At the r2SCAN level, a Zn atom (bonded to 4 O; 3.67 Å from the defect) at interstitial H (charge +1; as a hydroxyl; nearest metals Zn at 2.5 Å, Zn at 2.5 Å, Zn at 2.5 Å, In at 2.6 Å and Zn at 3.1 Å) in amorphous 1:3:6 indium-gallium-zinc oxide (remark: not checked against measurements; a learned potential made the glass; without the cell's charged background, about 0.2 eV higher per unit of positive charge; with the core hole its sign may differ) shows an initial-state zinc 1s core-electron binding energy minus its mean value in the film without defects of 0.25 eV and a defect-induced initial-state shift in the Zn 1s binding energy of the same atom of 0.03 eV.
At the r²SCAN on HSE06 geometries level, a vacancy of Si in 3C-SiC (space group F-43m) (3C polytype, charge -1, spin 3/2, about Td symmetry) shows a total spin population on the C atoms of 2.90 electrons and a total spin population on the Si atoms of 0.10 electrons.